DFT results

## Na3H5Se4O16 [No. 2]
r2SCAN results
elastic stiffness C24: 2.6 GPa
elastic stiffness C25: 5.7 GPa
elastic stiffness C26: 0.4 GPa
elastic stiffness C34: 5.0 GPa
elastic stiffness C35: 5.0 GPa
elastic stiffness C36: 0.6 GPa

## Ti4CON2 [No. 10]
r2SCAN results
imaginary part of the interband dielectric function at 0.5 eV: 60
imaginary part of the interband dielectric function at 0.75 eV: 32
imaginary part of the interband dielectric function at 1 eV: 23
imaginary part of the interband dielectric function at 1.25 eV: 24
imaginary part of the interband dielectric function at 1.5 eV: 16
imaginary part of the interband dielectric function at 2 eV: 8.5

## radium protactinium arsenide (Ra2PaAs3) [No. 12]
r²SCAN+rVV10 results
average QTAIM atomic volume of Ra: 33.2 Å³
average QTAIM atomic volume of Pa: 22.7 Å³
average QTAIM atomic volume of As: 37.5 Å³

## Ca2YPt9 [R-3m]
r2SCAN results
R at λ = 450 nm: 55 %
R at λ = 550 nm: 62 %
R at λ = 633 nm: 63 %
R at λ = 650 nm: 64 %

## TeSe2 [C2/m]
r²SCAN + SOC results
VB spin splitting: 0.00 meV
VB spin-splitting coefficient α: 0.00 eV Å
conduction band spin-splitting energy: 0.00 meV
coefficient α of the linear-in-k spin splitting in the conduction band: 0.00 eV Å

## intermetallic Pd12Pt5Ag [No. 12]
r2SCAN results
plasma frequency: 4.79 eV
rms electron group velocity at E_F: 3.21 ×10⁵ m/s
electrical resistivity times electron MFP: 9.02 ×10⁻¹⁶ Ω m²
lowest plasma frequency ω_p: 4.25 eV
highest plasma frequency ω_p in any direction: 5.17 eV
ρ × λ (best axis): 7.75 ×10⁻¹⁶ Ω m²

## Pb4GeTe5 [No. 79]
HSE06 results
computed smallest direct band-gap energy E_g,dir: 1.21 eV
computed energy gap including spin-orbit interaction: 0.40 eV
computed lowest direct energy gap with spin–orbit effects: 0.40 eV

## Cs2TlV3F12 [P-1]
r²SCAN+U results
absolute value of the spin moment μ_S at the V site (SOC included): 1.51 μB
total spin mag. moment incl. SO coupling: 6.00 μB per formula unit

## Sr5Rh14B10 [Fmmm]
r2SCAN results
nearest-neighbour bond length d(Rh–B): 2.14 Å
nearest-neighbour bond length d(Sr–B): 3.00 Å
minimum Sr–Sr interatomic distance: 3.01 Å

## Ca2Pd5Cu2Ge [P4/mbm]
r2SCAN results
imaginary part of the interband dielectric function at 0.5 eV: 60
imaginary part of the interband dielectric function at 0.75 eV: 38
imaginary part of the interband dielectric function at 1 eV: 27
imaginary part of the interband dielectric function at 1.25 eV: 20
imaginary part of the interband dielectric function at 1.5 eV: 23
imaginary part of the interband dielectric function at 2 eV: 20

## C22H20N4O6 [No. 2]
r²SCAN+rVV10 shifted to the HSE06 gap results
computed offset of the absorption onset above the band gap: 0.14 eV
direct absorption edge (α = 10 μm⁻¹): 3.59 eV
coefficient of direct absorption for 589 nm light: 0.00 per μm
limiting efficiency of a 0.5-micrometre-thick solar cell based on the direct absorption spectrum: 1.4 %

## rubidium sodium thallium bromide (Rb4NaTl3Br8) [No. 166]
r²SCAN+rVV10 results
V/N: 36.8 Å³ per atom

## Ba4As2O [No. 64]
r²SCAN+rVV10 results
K/μ: 1.99
speed of sound (longitudinal): 3.70 km s⁻¹
speed of sound (transverse waves): 2.03 km s⁻¹
mean sound velocity v_m: 2.26 km s⁻¹
Debye temperature: 211 K
minimum lattice contribution to the thermal conductivity: 0.42 W/(m K)

## HfBr2Cl6 [No. 15]
HSE06 results
computed smallest direct band-gap energy E_g,dir: 3.65 eV
computed energy gap including spin-orbit interaction: 3.46 eV
computed lowest direct energy gap with spin–orbit effects: 3.59 eV

## CH4FrN3 [Pnma]
r²SCAN+rVV10 results
formation enthalpy: -0.39 eV atom⁻¹

## intermetallic BaSn2Bi [No. 8]
r²SCAN+rVV10 results
formation enthalpy: -0.55 eV atom⁻¹

## barium lead manganese selenide (BaPb2MnSe4) [No. 63]
r²SCAN+rVV10 results
number of electrons in occupied 5p states per Ba atom: 6.0
normalized first moment of the occupied Ba 5p projected density of states about the VBM: -13.40 eV
number of electrons in occupied 6s states per Pb atom: 1.9
normalized first moment of the occupied Pb 6s projected density of states about the VBM: -7.48 eV
number of electrons in occupied 6p states per Pb atom: 1.6
number of electrons in occupied 3d states per Mn atom: 5.3

## zirconium bismuth phosphide (Zr5Bi3P) [No. 193]
r2SCAN results
CIELAB lightness L*: 78
colour parameter a*: -1
yellowness (b*): 4
CIELAB chroma C*: 4

## C10H6F4O4 [No. 14]
r²SCAN+rVV10 results
bandgap pressure coefficient α_P: -143 meV/GPa
computed hydrostatic deformation potential of the gap (dE_g/dlnV): 1.98 eV
computed derivative of the smallest direct gap with respect to ln V: 1.66 eV
bulk modulus (K): 13.8 GPa

## Y2Br2F [No. 12]
r²SCAN+rVV10 results
formation enthalpy: -2.35 eV atom⁻¹

## Zr4PN2S [No. 187]
r2SCAN results
N(E_F): 0.40 per eV per atom

## Ni2HfGeO6 [No. 146]
HSE06 results
computed smallest direct band-gap energy E_g,dir: 5.13 eV
computed energy gap including spin-orbit interaction: 5.05 eV

## C5H4INO [P21/c]
r²SCAN+rVV10 results
N NQCC (absolute value): 1.92 MHz
maximum nitrogen nuclear quadrupole resonance (NQR) frequency: 1.73 MHz
electric field gradient V_zz at I: 110 ×10²¹ V/m²
I-site field-gradient asymmetry parameter: 0.07
I NQCC (absolute value): 1836 MHz
maximum iodine nuclear quadrupole resonance (NQR) frequency: 550 MHz

## strontium calcium fluoride (SrCa3F8) [No. 221]
r²SCAN + SOC results
VB spin splitting: 0.00 meV
VB spin-splitting coefficient α: 0.00 eV Å
conduction band spin-splitting energy: 0.00 meV
coefficient α of the linear-in-k spin splitting in the conduction band: 0.00 eV Å